Relaxed structures from a DFT study of cleavage through a sheet of interstitial Cu in the (10-10) plane of GaN (P63mc); wurtzite structure, 1.51 Cu per nm² or 1 per 4 primitive cells of the plane, neutral cell, cut between atomic planes 1.84 Å apart, with Ga and N outermost on both sides

They can include metastable forms, forms that only their symmetry keeps from distorting, and reference structures, such as a clean host or a free molecule. Many lattices were held, and may come from another functional. Learned potentials proposed many of the starting structures, and made any amorphous part.

A slab (1 Cu, 32 Ga and 32 N atoms), relaxed in r2SCAN with the first 16 atoms held:
65
Lattice="6.3748 -5.1918 0 6.3748 5.1918 0 0 0 21.7" pbc="T T F"
N 6.375 -4.552 9.93
Ga 3.187 -2.597 9.93
Ga 6.375 -2.597 9.93
N 3.187 0.64 9.93
N 6.375 0.64 9.93
N 9.562 0.64 9.93
Ga 3.187 2.595 9.93
Ga 6.375 2.595 9.93
N 3.187 -1.956 11.771
N 6.375 -1.956 11.771
N 9.562 -1.956 11.771
Ga 0 -0.001 11.771
Ga 3.187 -0.001 11.771
Ga 6.375 -0.001 11.771
Ga 9.562 -0.001 11.771
N 6.375 3.235 11.771
N 3.188 -1.965 6.282
N 6.374 -1.965 6.282
N 9.562 -1.965 6.281
N 6.374 3.227 6.281
Ga 3.188 -0.168 6.521
Ga 6.375 -0.168 6.521
Ga 9.563 -0.168 6.522
Ga 6.374 5.023 6.522
Ga 4.781 -2.587 7.079
Ga 7.968 -2.586 7.077
Ga 4.781 2.605 7.078
Ga 7.968 2.605 7.077
N 1.594 0.654 7.152
N 4.781 0.654 7.154
N 7.968 0.654 7.152
N 11.156 0.654 7.156
N 4.781 -1.971 9.023
N 7.968 -1.972 9.02
N 4.781 3.22 9.022
N 7.969 3.22 9.02
Ga 1.595 -0.027 9.054
Ga 4.781 -0.026 9.056
Ga 7.968 -0.027 9.054
Ga 11.156 -0.029 9.057
Ga 4.781 -2.639 12.625
N 4.781 0.646 12.638
Ga 7.983 -2.614 12.672
N 1.605 0.625 12.708
N 7.957 0.625 12.708
N 11.156 0.624 12.675
Ga 4.781 2.598 12.655
Ga 7.954 2.577 12.672
N 4.781 -1.954 14.523
Ga 4.781 -0.017 14.465
N 4.781 3.273 14.484
N 7.989 -1.943 14.587
Ga 1.597 0.012 14.649
Ga 7.965 0.012 14.649
Ga 11.156 0.015 14.617
N 7.948 3.249 14.587
Ga 6.381 -2.754 15.183
Ga 9.555 2.437 15.183
N 6.375 -4.551 15.432
N 3.248 0.625 15.428
N 6.314 0.625 15.428
N 9.562 0.641 15.432
Ga 3.231 2.518 15.352
Ga 6.332 2.518 15.352
Cu 4.781 1.173 16.755

A slab (1 Cu, 32 Ga and 32 N atoms), relaxed in r2SCAN with the first 16 atoms held:
65
Lattice="6.3748 -5.1918 0 6.3748 5.1918 0 0 0 21.7" pbc="T T F"
N 6.375 -4.552 9.93
Ga 3.187 -2.597 9.93
Ga 6.375 -2.597 9.93
N 3.187 0.64 9.93
N 6.375 0.64 9.93
N 9.562 0.64 9.93
Ga 3.187 2.595 9.93
Ga 6.375 2.595 9.93
N 3.187 -1.956 11.771
N 6.375 -1.956 11.771
N 9.562 -1.956 11.771
Ga 0 -0.001 11.771
Ga 3.187 -0.001 11.771
Ga 6.375 -0.001 11.771
Ga 9.562 -0.001 11.771
N 6.375 3.235 11.771
N 3.187 -1.965 6.279
N 6.375 -1.965 6.279
N 9.562 -1.964 6.278
N 6.375 3.227 6.279
Ga 3.187 -0.169 6.521
Ga 6.375 -0.169 6.522
Ga 9.562 -0.168 6.522
Ga 6.375 5.023 6.522
Ga 4.781 -2.586 7.077
Ga 7.969 -2.586 7.076
Ga 4.781 2.606 7.076
Ga 7.968 2.606 7.077
N 1.594 0.654 7.152
N 4.781 0.654 7.152
N 7.968 0.654 7.153
N 11.156 0.654 7.153
N 4.781 -1.972 9.019
N 7.969 -1.972 9.02
N 4.78 3.22 9.02
N 7.968 3.22 9.019
Ga 1.593 -0.027 9.055
Ga 4.781 -0.027 9.055
Ga 7.969 -0.027 9.056
Ga 11.155 -0.027 9.056
Ga 7.966 -2.602 12.649
Ga 4.784 2.59 12.649
Ga 4.763 -2.63 12.668
N 1.601 0.64 12.684
N 4.773 0.64 12.684
N 7.967 0.617 12.681
N 11.157 0.617 12.681
Ga 7.986 2.562 12.668
N 4.782 -1.951 14.522
N 7.967 3.241 14.522
N 7.977 -1.935 14.563
Ga 1.546 -0.017 14.57
Ga 4.829 -0.017 14.57
Ga 7.989 0.045 14.633
Ga 11.136 0.045 14.633
N 4.773 3.257 14.563
Ga 6.363 -2.75 15.175
Ga 6.387 2.441 15.175
Ga 3.187 2.459 15.194
N 6.379 -4.552 15.428
N 3.187 0.617 15.444
N 6.37 0.64 15.428
N 9.562 0.685 15.41
Ga 9.562 2.539 15.517
Cu 3.187 -0.644 16.869

A slab (1 Cu, 32 Ga and 32 N atoms), relaxed in r2SCAN with the first 16 atoms held:
65
Lattice="6.3748 -5.1918 0 6.3748 5.1918 0 0 0 21.7" pbc="T T F"
N 6.375 -4.552 9.93
Ga 3.188 -2.597 9.93
Ga 6.375 -2.597 9.93
N 3.188 0.64 9.93
N 6.375 0.64 9.93
N 9.562 0.64 9.93
Ga 3.188 2.595 9.93
Ga 6.375 2.595 9.93
N 3.188 -1.956 11.771
N 6.375 -1.956 11.771
N 9.562 -1.956 11.771
Ga 0 -0.001 11.771
Ga 3.188 -0.001 11.771
Ga 6.375 -0.001 11.771
Ga 9.562 -0.001 11.771
N 6.375 3.235 11.771
N 3.188 -1.969 6.28
N 6.375 -1.969 6.28
N 9.562 -1.968 6.279
N 6.375 3.223 6.28
Ga 3.188 -0.173 6.523
Ga 6.375 -0.173 6.523
Ga 9.562 -0.173 6.523
Ga 6.375 5.019 6.523
Ga 4.781 -2.59 7.077
Ga 7.969 -2.59 7.077
Ga 4.781 2.602 7.077
Ga 7.969 2.602 7.077
N 1.594 0.651 7.153
N 4.781 0.651 7.153
N 7.969 0.651 7.154
N 11.156 0.651 7.154
N 4.781 -1.972 9.021
N 7.969 -1.973 9.02
N 4.781 3.219 9.02
N 7.969 3.22 9.021
Ga 1.594 -0.027 9.055
Ga 4.781 -0.027 9.055
Ga 7.969 -0.028 9.057
Ga 11.156 -0.028 9.057
Ga 4.786 -2.625 12.64
Ga 7.964 2.567 12.64
Ga 7.981 -2.608 12.666
N 1.599 0.631 12.682
N 4.776 0.631 12.682
N 7.966 0.625 12.681
N 11.159 0.625 12.681
Ga 4.769 2.583 12.666
N 4.788 -1.943 14.545
N 7.976 -1.938 14.543
N 7.962 3.249 14.545
N 4.774 3.254 14.543
Ga 1.571 0.009 14.581
Ga 4.804 0.009 14.581
Ga 7.962 0.01 14.624
Ga 11.162 0.01 14.624
Ga 6.39 -2.755 15.184
Ga 6.36 2.437 15.184
Ga 9.562 2.429 15.16
N 6.382 -4.556 15.43
N 3.188 0.614 15.394
N 6.368 0.636 15.43
N 9.562 0.634 15.413
Ga 3.188 2.59 15.426
Cu 3.188 1.088 17.215

A slab (1 Cu, 32 Ga and 32 N atoms, net moment 1 μB), relaxed in r2SCAN with the first 16 atoms held:
65
Lattice="6.3748 -5.1918 0 6.3748 5.1918 0 0 0 21.7" pbc="T T F"
N 6.375 -4.552 9.93
Ga 3.187 -2.597 9.93
Ga 6.375 -2.597 9.93
N 3.187 0.64 9.93
N 6.375 0.64 9.93
N 9.562 0.64 9.93
Ga 3.187 2.595 9.93
Ga 6.375 2.595 9.93
N 3.187 -1.956 11.771
N 6.375 -1.956 11.771
N 9.562 -1.956 11.771
Ga 0 -0.001 11.771
Ga 3.187 -0.001 11.771
Ga 6.375 -0.001 11.771
Ga 9.562 -0.001 11.771
N 6.375 3.235 11.771
N 3.188 -1.964 6.282
N 6.374 -1.964 6.282
N 9.562 -1.964 6.282
N 6.375 3.228 6.282
Ga 3.188 -0.168 6.523
Ga 6.375 -0.168 6.523
Ga 9.562 -0.168 6.524
Ga 6.375 5.024 6.524
Ga 4.781 -2.586 7.08
Ga 7.968 -2.586 7.079
Ga 4.781 2.606 7.079
Ga 7.969 2.606 7.079
N 1.594 0.655 7.153
N 4.781 0.655 7.155
N 7.968 0.655 7.153
N 11.156 0.655 7.156
N 4.781 -1.971 9.024
N 7.968 -1.971 9.02
N 4.781 3.22 9.022
N 7.969 3.22 9.02
Ga 1.595 -0.027 9.055
Ga 4.781 -0.026 9.057
Ga 7.968 -0.027 9.055
Ga 11.156 -0.028 9.058
Ga 4.781 -2.639 12.625
N 4.781 0.644 12.637
Ga 7.984 -2.615 12.672
N 1.604 0.624 12.706
N 7.958 0.624 12.706
N 11.156 0.625 12.671
Ga 4.781 2.597 12.654
Ga 7.953 2.576 12.672
N 4.781 -1.957 14.521
Ga 4.781 -0.019 14.467
N 4.781 3.273 14.478
N 7.991 -1.946 14.587
Ga 1.599 0.011 14.648
Ga 7.964 0.011 14.648
Ga 11.156 0.014 14.614
N 7.946 3.246 14.587
Ga 6.381 -2.756 15.18
Ga 9.556 2.436 15.18
Ga 3.233 2.512 15.348
Ga 6.329 2.512 15.348
N 6.375 -4.552 15.428
N 3.248 0.619 15.423
N 6.315 0.619 15.423
N 9.562 0.64 15.428
Cu 4.781 1.211 16.76

A slab (1 Cu, 32 Ga and 32 N atoms, net moment 1 μB), relaxed in r2SCAN with the first 16 atoms held:
65
Lattice="6.3748 -5.1918 0 6.3748 5.1918 0 0 0 21.7" pbc="T T F"
N 6.375 -4.552 9.93
Ga 3.188 -2.597 9.93
Ga 6.375 -2.597 9.93
N 3.188 0.64 9.93
N 6.375 0.64 9.93
N 9.562 0.64 9.93
Ga 3.188 2.595 9.93
Ga 6.375 2.595 9.93
N 3.188 -1.956 11.771
N 6.375 -1.956 11.771
N 9.562 -1.956 11.771
Ga 0 -0.001 11.771
Ga 3.188 -0.001 11.771
Ga 6.375 -0.001 11.771
Ga 9.562 -0.001 11.771
N 6.375 3.235 11.771
N 3.188 -1.97 6.28
N 6.375 -1.97 6.28
N 9.562 -1.97 6.279
N 6.375 3.222 6.28
Ga 3.188 -0.174 6.524
Ga 6.375 -0.174 6.524
Ga 9.562 -0.174 6.525
Ga 6.375 5.018 6.524
Ga 4.781 -2.59 7.078
Ga 7.969 -2.59 7.077
Ga 4.781 2.602 7.077
Ga 7.969 2.601 7.078
N 7.969 0.65 7.154
N 11.156 0.65 7.154
N 1.594 0.65 7.153
N 4.781 0.65 7.153
N 4.781 -1.972 9.02
N 7.969 -1.973 9.02
N 4.781 3.219 9.02
N 7.969 3.219 9.02
Ga 1.594 -0.027 9.056
Ga 4.781 -0.027 9.056
Ga 7.969 -0.028 9.057
Ga 11.156 -0.028 9.057
Ga 4.786 -2.624 12.641
Ga 7.964 2.568 12.641
Ga 7.98 -2.609 12.666
N 1.599 0.632 12.681
N 4.776 0.632 12.681
N 7.966 0.626 12.679
N 11.158 0.626 12.679
Ga 4.77 2.583 12.666
N 4.788 -1.942 14.544
N 7.975 -1.936 14.543
N 4.775 3.256 14.543
N 7.962 3.25 14.544
Ga 1.575 0.01 14.584
Ga 4.8 0.01 14.584
Ga 7.963 0.013 14.622
Ga 11.162 0.013 14.622
Ga 6.39 -2.754 15.181
Ga 6.36 2.438 15.181
Ga 9.562 2.431 15.16
N 6.382 -4.554 15.426
N 3.188 0.612 15.399
N 6.368 0.638 15.426
N 9.562 0.637 15.41
Ga 3.188 2.586 15.416
Cu 3.188 1.134 17.221

A slab (1 Cu, 32 Ga and 32 N atoms, net moment 1 μB), relaxed in r2SCAN with the first 16 atoms held:
65
Lattice="6.3748 -5.1918 0 6.3748 5.1918 0 0 0 21.7" pbc="T T F"
N 6.375 -4.552 9.93
Ga 3.188 -2.597 9.93
Ga 6.375 -2.597 9.93
N 3.188 0.64 9.93
N 6.375 0.64 9.93
N 9.562 0.64 9.93
Ga 3.188 2.595 9.93
Ga 6.375 2.595 9.93
N 3.188 -1.956 11.771
N 6.375 -1.956 11.771
N 9.562 -1.956 11.771
Ga 0 -0.001 11.771
Ga 3.188 -0.001 11.771
Ga 6.375 -0.001 11.771
Ga 9.562 -0.001 11.771
N 6.375 3.235 11.771
N 3.188 -1.969 6.28
N 6.375 -1.966 6.279
N 9.562 -1.967 6.279
N 6.375 3.225 6.279
Ga 3.188 -0.173 6.522
Ga 6.375 -0.171 6.522
Ga 9.562 -0.17 6.523
Ga 6.375 5.021 6.522
Ga 4.782 -2.587 7.079
Ga 7.969 -2.588 7.078
Ga 4.781 2.604 7.078
Ga 7.968 2.604 7.079
N 1.594 0.652 7.152
N 4.781 0.652 7.152
N 7.969 0.653 7.154
N 11.156 0.653 7.154
N 4.782 -1.972 9.019
N 7.969 -1.972 9.02
N 4.781 3.22 9.02
N 7.968 3.22 9.019
Ga 1.594 -0.027 9.055
Ga 4.782 -0.027 9.055
Ga 7.969 -0.027 9.057
Ga 11.156 -0.027 9.057
Ga 7.966 -2.602 12.648
Ga 4.783 2.59 12.648
Ga 4.764 -2.631 12.667
N 1.602 0.639 12.683
N 4.774 0.639 12.683
N 7.967 0.617 12.681
N 11.158 0.617 12.681
Ga 7.986 2.561 12.667
N 4.782 -1.951 14.523
N 7.968 3.241 14.523
N 7.978 -1.937 14.562
Ga 1.546 -0.016 14.57
Ga 4.829 -0.016 14.57
Ga 7.994 0.044 14.634
Ga 11.131 0.044 14.634
N 4.772 3.255 14.562
Ga 6.364 -2.752 15.172
Ga 6.386 2.44 15.172
Ga 3.188 2.458 15.197
N 6.377 -4.552 15.424
N 3.188 0.617 15.443
N 6.372 0.639 15.424
N 9.562 0.679 15.425
Ga 9.562 2.534 15.501
Cu 3.188 -0.644 16.862

A periodic cell of the crystal with a sheet of the guest (1 Cu, 32 Ga and 32 N atoms), relaxed in r2SCAN with its height free:
65
Lattice="6.3748 -5.1918 0 6.3748 5.1918 0 0 0 11.1775" pbc="T T T"
N 9.573 -1.967 0.928
Ga 9.572 -0.012 0.937
N 6.377 3.224 0.928
Ga 6.378 5.179 0.937
N 3.149 -1.982 0.954
N 6.427 -1.982 0.954
Ga 3.139 0.064 0.963
Ga 6.437 0.064 0.963
Ga 7.999 -2.593 1.898
N 1.572 0.644 1.893
N 4.788 0.649 1.886
N 8.003 0.644 1.893
N 11.162 0.598 1.885
Ga 4.788 2.606 1.881
Ga 7.951 2.598 1.898
Ga 4.788 -2.675 1.98
N 7.981 -1.961 3.736
Ga 1.594 -0.006 3.744
Ga 4.788 -0.002 3.733
Ga 7.981 -0.006 3.744
Ga 11.162 -0.018 3.75
N 4.788 3.226 3.732
N 7.969 3.231 3.736
N 4.788 -1.962 3.761
N 6.38 -4.558 4.669
Ga 6.393 -2.603 4.673
N 3.191 0.632 4.657
N 6.384 0.632 4.657
N 9.57 0.634 4.669
Ga 3.198 2.589 4.662
Ga 6.377 2.589 4.662
Ga 9.557 2.589 4.673
N 3.186 -1.962 6.511
N 6.389 -1.962 6.511
N 9.571 -1.963 6.506
Ga 3.186 -0.006 6.498
Ga 6.389 -0.006 6.498
Ga 9.567 -0.008 6.516
N 6.379 3.229 6.506
Ga 6.383 5.183 6.516
Ga 4.788 -2.613 7.405
Ga 7.986 -2.606 7.428
N 1.602 0.629 7.447
N 4.788 0.649 7.408
N 7.973 0.629 7.447
N 11.162 0.625 7.448
Ga 4.788 2.606 7.434
Ga 7.964 2.585 7.428
N 4.788 -1.988 9.241
Ga 4.788 0.068 9.229
N 8.003 -1.967 9.278
Ga 1.616 -0.019 9.289
Ga 7.959 -0.019 9.289
Ga 11.162 -0.011 9.292
N 4.788 3.226 9.295
N 7.947 3.225 9.278
N 6.39 -4.606 10.245
Ga 6.485 -2.693 10.177
N 3.184 0.649 10.241
N 6.391 0.649 10.241
N 9.56 0.585 10.245
Ga 9.465 2.499 10.177
Ga 3.208 2.608 10.244
Ga 6.368 2.608 10.244
Cu 4.788 -1.378 11.148
